[DFT (r2SCAN)] InGaZnO4 in the amorphous phase, In atom (bonded to 6 O; 3.64 Å from the defect) at an O vacancy (charge +2; the missing O was bonded to 2 In, 1 Ga and 1 Zn; nearest metals In at 2.3 Å, In at 2.3 Å, Zn at 2.5 Å, Ga at 2.9 Å and Ga at 3.2 Å) (remark: such values missed their lab check, which had only other elements; a learned potential made the glass): quadrupole coupling constant C_Q of ¹¹⁵In = 80 MHz, asymmetry parameter η of the electric field gradient tensor = 0.47
[HSE06 on r2SCAN geometries] amorphous In-Ga-Zn-O (In:Ga:Zn = 10:1:1), In atom (bonded to 5 O; 3.96 Å from the defect) at an O vacancy (charge +2; the missing O was bonded to 4 In; nearest metals In at 2.1 Å, In at 2.4 Å, In at 2.6 Å, In at 2.6 Å and Zn at 3.4 Å) (remark: such values missed their lab check, which had only other elements; a learned potential made the glass): quadrupole coupling constant C_Q of ¹¹⁵In = 407 MHz
[DFT (r2SCAN)] amorphous In-Ga-Zn oxide (In:Ga:Zn = 2:1:1), In atom (bonded to 5 O; 3.68 Å from the defect) at an O vacancy holding one H (charge -1; as H on metal; the missing O was bonded to 3 In and 1 Ga; nearest metals In at 1.8 Å, In at 2.4 Å, Ga at 2.6 Å, In at 3.5 Å and In at 3.6 Å) (remark: such values missed their lab check, which had only other elements; a learned potential made the glass; it may ionize in a larger cell; metals trap two of the electrons, and in HSE06 such forms are almost never as stable as charge +1; includes a lasting rearrangement of the glass): quadrupole coupling constant C_Q of ¹¹⁵In = -86 MHz, asymmetry parameter η of the electric field gradient tensor = 0.56
[r2SCAN with semicore states] amorphous In-Ga-Zn-O (In:Ga:Zn = 3:1:1), In atom (bonded to 6 O at 2.10 to 2.34 Å), pristine, quenched model 3 (remark: such values missed their lab check, which had only other elements; a learned potential made the glass; the sign means little, as η is near 1): quadrupole coupling constant C_Q of ¹¹⁵In = -162 MHz